Simulation summary

According to r²SCAN, V_O+H near the SiO2/4H-SiC polar-face interfaces (5.0 Å into a-SiO2 from interface 1, SiO2/4H-SiC(0001) (Si face)) (remark: one site in one model; shallow levels aren't counted) has an equilibrium defect charge at EF − EV = 0, referenced to the 4H-SiC valence band of 1 e and a stable charge state at the CBM of 4H-SiC of 0.00 e.